Computed values

When F trapped at a vacancy of Si in WSi2 (I4/mmm) (F next to 1 W and 4 Si) is calculated with RPBE on rescaled r²SCAN geometries (remark: not checked against measurements), the binding energy of interstitial F to the vacancy (positive if they attract, without zero-point energy) is 4.13 eV and the binding energy of interstitial F to the vacancy (positive if they attract, with zero-point energy from r2SCAN) is 4.15 eV.
We ran r²SCAN-D4//ωB97X-D3(BJ) on the product complex of the gas-phase ligand exchange Ti(CH3)2Cp2 + BH3 → TiH(CH3)Cp2 + BH2CH3 (S = 0) (remark: not checked against measurements) and found that its enthalpy at 298 K relative to the separated reactants is -185.2 kJ/mol.
When Ge on C's site in Ta2C (P-3m1) (rich limits set by the pure elements or spontaneous vacancies, ignoring other compounds) is calculated with PBEsol on r²SCAN geometries (remark: not checked against measurements), the solution energy (Ta-rich, Ge from bulk Ge) is 2.87 eV and the solution energy (C-rich, Ge from bulk Ge) is 4.87 eV.
When one impact of a neutral 50 eV Ar atom on β-Si3N4(0001) with 6.0 NH2 and 6.0 NH groups per nm², F-substituted at 4.0 NH2 sites per nm² (perpendicular impact, aimed 1.43 Å laterally from a F atom 0.2 Å beneath the top and 1.64 Å from a H atom 0.8 Å beneath the top, 0 K slab, at the instant of greatest force on the projectile) is calculated with r²SCAN molecular dynamics (remark: one trajectory, not a mean), the force on the projectile is 42.7 eV/Å, the distance from the projectile to the nearest N atom is 1.57 Å, the depth of the projectile (below the host's highest atom, negative above it) is 0.49 Å and the kinetic energy of the projectile is 16.15 eV.
When an N atom (bonded to O and Co, and to Ir of the surface) of intact adsorbed Co(CO)3(NO) on Ir(111)-(2×2)-O (θ = 1/4, fcc sites) (adsorbed at an areal density of 0.98/nm²) is calculated with RPBE ΔSCF on r²SCAN+rVV10 geometries (remark: not checked against measurements; partly dissociated, with a bond stretched by over 18%; at best metastable, as a reacted form is lower), the core-level N 1s binding-energy shift (relative to N bonded to O and Co in gaseous Co(CO)3(NO), after adding the adsorbate-free surface's work function) is -2.97 eV.
When a vacuum-separated HfO2 (011) slab containing 8 cation planes and constructed from the non-centrosymmetric orthorhombic structure (space group Pca2_1) (polar axis: c, adsorbates: none) is calculated with one-shot HSE06 on r²SCAN+rVV10 orbitals and geometries (remark: not checked against measurements), the energy of the crystal that it was cut from relative to the bulk monoclinic (P21/c) phase is 71.9 meV per cation.
When C substituting for Pb in rock-salt lead selenide is calculated with r²SCAN+rVV10, the Bader charge of the C atom (defect charge +2) is -0.59 e and the Bader charge of the C atom (defect charge +1) is -0.58 e.
When MoO2(acac)2 adsorbed on Mo(110) precovered with 9.1 O per nm² (1.75 nm² cell, acac: acetylacetonate) is calculated with optB88-vdW//rev-vdW-DF2 (remark: the same calculation in rev-vdW-DF2 missed its lab check on clean surfaces; an adsorbed state may be short-lived), the change in adsorption energy from the clean surface (positive if weaker) is 0.90 eV.
When the band of the Y-O stretch of OH bonded to Y (one mode per cell) at the reacting site before the step Y-O-H* + HfCl4 → Y-O-HfCl3* + HCl (earlier: YCp3 binds at O-H and loses Cp as CpH, then H2O replaces the grafted group's Cp with OH, releasing CpH (twice)) on hydroxylated (101) face of α-cristobalite SiO2 with 4.9 OH nm⁻² present as single silanols (1.6 nm² supercell) is calculated with r²SCAN+rVV10 (remark: one OH had gained or lost an atom beforehand, which the equation doesn't show; noisy force constants), the Cartesian force constant between the bond's two atoms (along the bond) is 17.0 eV/Å².
When Si substituting for Al at the coincidence interface of NiAl(110) with N-terminated wurtzite AlN(000-1) (one solute atom per 0.93 nm², matched at 8:11 surface cells, rotated by 12.4°, AlN strained by 3.7% and -2.7%) is calculated with RPBE (remark: not checked against measurements; an idealized interface, with no sites tried inside the AlN), the segregation energy from a substitutional site in bulk NiAl (negative if bound) (most stable site) is -0.35 eV.
We ran optB88-vdW on rev-vdW-DF2 geometries on an ordered monolayer of the alkyne C20H38 (R-C≡CH → RCC* + ½ H2, R = octadecyl) on clean Rh(111) (remark: this kind of calculation missed its lab check) and found that its packing density with the lowest energy per molecule (out of 4.02, 4.6 and 5.36) is 4.02 molecules/nm².
We ran rev-vdW-DF2 on Ru(dmpd)2 adsorbed on Ru(10-15) precovered with 1.2 dmpd per nm² (1.69 nm² cell, dmpd: 2,4-dimethylpentadienyl) (remark: an adsorbed state may be short-lived) and found that its net Bader charge on the adsorbate is -0.96 e, its work function change on adsorption is -0.30 eV and its highest harmonic wavenumber of the adsorbate is 3052 cm-1.
We ran PBEsol on rescaled r²SCAN geometries (VASP) on Au-site Be at the (111) ISF in cubic Au (gold) (Fm-3m) (referenced to the corresponding site in the bulk crystal) (remark: not checked against measurements; a lower structure may be missing) and found that its site energy (1.2 Å from the fault's middle, in hexagonal stacking) is 0.023 eV and its site energy (3.6 Å from the fault's middle, in cubic stacking) is -0.013 eV.
We ran r²SCAN ΔSCF on a Ga atom (with a share of the trapped electrons; neighbours O at 1.85, 1.91 and 1.98 Å; nearest metal Ga at 2.44 Å; 4.99 Å from the defect) at interstitial H (charge -1; as a hydroxyl; nearest metals Ga at 2.6 Å, Ga at 2.6 Å, Ga at 2.7 Å, Ga at 2.8 Å and Ga at 3.0 Å) in non-crystalline In-Ga oxide of metal composition In:Ga = 1:5 (remark: not checked against measurements; a learned potential made the glass; metals trap two of the electrons, and in HSE06 such forms are almost never as stable as charge +1; includes a lasting rearrangement of the glass; without the cell's charged background, about 0.2 eV higher per unit of positive charge) and found that its core-level Ga 2p binding-energy shift (relative to its element's mean in the defect-free film) is -0.08 eV.
We ran DFT (PBEsol) on zinc blende GaN with Fe on 4.17% of the cation sites (stress-free, one quasi-random Ga46Fe2N48 cell) (remark: not checked against measurements) and found that its lattice constant a is 4.499 Å.
When Al substituting for Si next to Al substituting for Si in sinoite (disilicon dinitride oxide) (charge +1, spin 3/2, about C1 symmetry, nucleus: N with 2 Si at 1.77 to 1.78 Å and 1 Al at 1.89 Å, 2.91 Å from the atom with the most spin) is calculated with DD-PBE0 on HSE06 geometries, the isotropic ¹⁴N hyperfine coupling a is 8.39 MHz, the axial ¹⁴N hyperfine coupling b (A∥ = a + 2b) is 12.5 MHz, the quadrupole coupling eQVzz/h of ¹⁴N is 4.89 MHz and the net spin on the atom (in its Voronoi cell) is 0.799 electrons.
When N diffusion along the coincidence interface of Cu(111) with Ta-terminated trigonal Ta2N(0001) (lattices matched 13:9 by surface cells, in-plane rotation 13.9°, Ta2N lattice strained to fit by -1.2% and -1.2%) is calculated with RPBE (remark: the same calculation in r2SCAN missed its lab check; an idealized interface), the energy of the substitutional N above the most stable state of N there is 0.31 eV.
We ran DFT (r2SCAN) on Sc substituting for Si next to Al substituting for Si in 4H-silicon carbide (most favourable atomic arrangement for each defect charge) (remark: the spin is unsure; not checked against measurements) and found that its lowest principal value of the elastic dipole (positive if it expands the crystal) (charge 0) is 14.1 eV, its middle principal value of the elastic dipole (positive if it expands the crystal) (charge 0) is 16.8 eV and its highest principal value of the elastic dipole (positive if it expands the crystal) (charge 0) is 22.5 eV.
When an O atom (of a hydroxyl; neighbours Zn at 2.01 Å (which has 4 O), Zn at 2.11 Å (4 O), In at 2.21 Å (6 O); H at 0.975 Å; 0.98 Å from the defect) at interstitial H (charge -1; as a hydroxyl; nearest metals In at 2.4 Å, Zn at 2.5 Å, Zn at 2.5 Å, In at 2.6 Å and Zn at 3.4 Å) in amorphous In-Zn oxide (In:Zn = 1:2) is calculated with HSE06 ΔSCF on r²SCAN geometries (remark: a learned potential made the glass; it may ionize in a larger cell; metals trap two of the electrons, and in HSE06 such forms are almost never as stable as charge +1; without the cell's charged background, about 0.2 eV higher per unit of positive charge), the core-level O 1s binding-energy shift (relative to its element's mean in the defect-free film) is 1.73 eV.
When α-In2Se3-type AlInSe2Te monolayer, atomic planes Se/Al/Te/In/Se from bottom to top (the polar form is the one with its fourfold metal below, in a form with sixfold metals and the middle anion off-centre, on the polar form's lattice) is calculated with DFT (PBEsol) (remark: not checked against measurements; rough, as the gap is nearly or fully closed; the gap closes away from the polar form, so it's sensitive to the k-mesh; the polar form is unstable), the energy relative to the polar form is -147.86 meV per 5-atom cell.
When a parallel bilayer of CdCl2 on HfSe2 in AbC AbC stacking (sites lettered from the bottom, anions in capitals, strained to a common lattice) is calculated with optB86b-vdW (remark: not checked against measurements), the calculated band gap is 0.58 eV.
We ran rev-vdW-DF2 with spin-orbit coupling on a bilayer of GaSe-type GaInTe2 (Te-Ga-In-Te from the bottom) in AbbA BccB stacking (stacking order: bottom → top, anions: uppercase) (remark: not checked against measurements) and found that its valence band maximum relative to the vacuum above (at 0.12 of the way from Γ to K) is -5.126 eV, its share of the valence band maximum on layer 1 from the bottom is 38 %, its share of the valence band maximum on layer 2 from the bottom is 62 %, its conduction band minimum relative to the vacuum above (at Γ) is -4.467 eV, its share of the conduction band minimum on layer 1 from the bottom is 53 % and its share of the conduction band minimum on layer 2 from the bottom is 47 %.
When SiGe (F-43m) with O on 1.56% of the Ge sites (3.7×10²⁰ cm⁻³) (ordered alloy, periodic array of neutral dopants, at the undoped r2SCAN lattice, site symmetry mm2, no spin-orbit coupling) is calculated with TASK on r²SCAN geometries (remark: not checked against measurements), the shift on doping of the lowest level into which the valence band edge splits is -0.097 eV, the spectral weight of the lowest level into which the valence band edge splits is 56 %, the shift on doping of the second-lowest level into which the valence band edge splits is 0.014 eV, the spectral weight of the second-lowest level into which the valence band edge splits is 32 %, the shift on doping of the third-lowest level into which the valence band edge splits is 0.764 eV and the spectral weight of the third-lowest level into which the valence band edge splits is 8 %.
When a surface Al atom (bonded to 4 N, and to W of the adsorbate; 1.1 Å below the adsorbate-free surface's top heavy atom) beside reacted W(NtBu)2(NMe2)2 (split into C10H24N3W (on Al and N) and C2H6N (on Al)) on bare AlN(10-10) (coverage 0.59 per nm²) is calculated with HSE06 ΔSCF on r²SCAN+rVV10 geometries (remark: its lab check passed, but had no case like this; other products may be lower), the core-level Al 2p3/2 binding-energy shift (relative to the substrate's own line) is 0.16 eV.
We ran G0W0@ωB97X-D3(BJ)//ωB97X-D3(BJ) on gaseous Ta(allyl)Cl4 (name: (allyl)tetrachlorotantalum) (remark: not checked against measurements) and found that its binding energy of occupied level 7 (counted from the highest, with levels of like energy grouped) is 12.9 eV, its binding energy of occupied level 8 (counted from the highest, with levels of like energy grouped) is 13.4 eV, its binding energy of occupied level 9 (counted from the highest, with levels of like energy grouped) is 13.4 eV, its binding energy of occupied level 10 (counted from the highest, with levels of like energy grouped) is 13.8 eV, its binding energy of occupied level 11 (counted from the highest, with levels of like energy grouped) is 14.2 eV and its binding energy of occupied level 12 (counted from the highest, with levels of like energy grouped) is 14.2 eV.
When m-phase HfO2 (P21/c) containing strontium at 6.25% and molybdenum at 6.25% of all cations (σ = 0, single SQS configuration, Hf28Sr2Mo2O64) is calculated with DFT (PBEsol), the mean static permittivity (at fixed strain) is 21.0, the lowest principal static permittivity (at fixed strain) is 17.0, the middle principal static permittivity (at fixed strain) is 22.2 and the highest principal static permittivity (at fixed strain) is 23.9.
We ran hybrid DFT (HSE06) on substitutional Sn on an Ga site with added F near the amorphous HfO2/amorphous InGaZnO4 interface (distance from interface 1 into the amorphous InGaZnO4: 1.1 Å) (remark: one site in one model; a lower state of another sort isn't counted; the passivant doesn't stay bonded at the defect; includes a wider rearrangement of the stack; not checked against measurements) and found that its passivation reaction energy (negative if exothermic) exchanging atoms with F2 molecules (Fermi level at mid-gap of amorphous InGaZnO4) is -2.23 eV and its passivation reaction energy (negative if exothermic) from HF, releasing 1/2 H2 (Fermi level at mid-gap of amorphous InGaZnO4) is 0.68 eV.
When a Ga atom (neighbours O at 1.78, 1.87, 1.87 and 1.94 Å; nearest metal Zn at 2.83 Å; 1.91 Å from the defect) at an O vacancy (charge +2; the missing O was bonded to 3 Ga; nearest metals Ga at 1.7 Å, Ga at 1.9 Å, Ga at 2.5 Å, Ga at 3.3 Å and Zn at 3.3 Å) in non-crystalline Ga-Zn oxide of metal composition Ga:Zn = 2:1 is calculated with HSE06 on r²SCAN geometries (remark: such values missed their lab check; a learned potential made the glass; includes a lasting rearrangement of the glass), the quadrupole coupling C_Q of ⁷¹Ga is 13.9 MHz and the field-gradient asymmetry η is 0.72.
We ran ωB97M-V//ωB97X-D3(BJ) on the gas-phase dissociation Y(OH)(OEt)2⁺ → Y(OEt)2 + OH⁺ (remark: not checked against measurements) and found that its dissociation energy at 0 K is 9.70 eV.
We ran optB88-vdW//rev-vdW-DF2 on CHCHCHCHC on Al/Ru-terminated RuAl(110) (remark: the same calculation in rev-vdW-DF2 missed its lab check) and found that its formation energy (against CH4(g) and H2(g)) is 4.67 eV.
When Ge on La's site in hexagonal La2O3 (P-3m1) (net spin 0 μB at charge +1 and 1 μB at charge 0) is calculated with DFT (r2SCAN) (remark: one charge is never the lowest (negative U); such energies were too low in their lab check), the vertical photoionization energy (electron release from charge 0) is 2.90 eV.
When gaseous Zn(dmae)2 (name: bis(2-dimethylaminoethoxo)zinc) is calculated with G0W0@ωB97X-D3(BJ)//ωB97X-D3(BJ) (remark: not checked against measurements), the binding energy of occupied level 26 (counted from the highest, with levels of like energy grouped) is 20.9 eV, the binding energy of occupied level 27 (counted from the highest, with levels of like energy grouped) is 23.4 eV, the binding energy of occupied level 28 (counted from the highest, with levels of like energy grouped) is 23.6 eV, the binding energy of occupied level 29 (counted from the highest, with levels of like energy grouped) is 28.5 eV and the binding energy of occupied level 30 (counted from the highest, with levels of like energy grouped) is 29.3 eV.